First-principles data

Boltzmann equation in r2SCAN+U run on orthorhombic MgNiB₈O₁₄ (Amm2), temperature: 300 finished: average frequency-normalised phonon broadening at 300 K from r2SCAN+U Boltzmann transport calculations = 0.59 %, κC/(κP + κC) at T = 300 K (r2SCAN+U phonon BTE) = 1.83 %
Boltzmann equation in r2SCAN+U run on rhombohedral Mo₂O₃ (R-3c), temperature: 300 finished: average frequency-normalised phonon broadening at 300 K from r2SCAN+U Boltzmann transport calculations = 0.80 %, κC/(κP + κC) at T = 300 K (r2SCAN+U phonon BTE) = 0.76 %
Boltzmann equation in r2SCAN+U run on tetragonal Zn₄MnO₅ (I-4m2), temperature: 300 finished: average frequency-normalised phonon broadening at 300 K from r2SCAN+U Boltzmann transport calculations = 0.92 %, κC/(κP + κC) at T = 300 K (r2SCAN+U phonon BTE) = 1.60 %
Boltzmann equation in r2SCAN+U run on AlCrO2(OH)2 (Pm), temperature: 300, grain: 20 finished: average frequency-normalised phonon broadening at 300 K from r2SCAN+U Boltzmann transport calculations = 0.57 %, κC/(κP + κC) at T = 300 K (r2SCAN+U phonon BTE) = 0.61 %
Boltzmann equation in r2SCAN+U run on Mg4NiO5 (P63/mmc), temperature: 300 finished: average frequency-normalised phonon broadening at 300 K from r2SCAN+U Boltzmann transport calculations = 0.96 %, κC/(κP + κC) at T = 300 K (r2SCAN+U phonon BTE) = 3.75 %
Boltzmann equation in r2SCAN+U run on orthorhombic Mg₂NiO₃ (Immm), temperature: 300, grain: 20 finished: average frequency-normalised phonon broadening at 300 K from r2SCAN+U Boltzmann transport calculations = 0.91 %, κC/(κP + κC) at T = 300 K (r2SCAN+U phonon BTE) = 1.20 %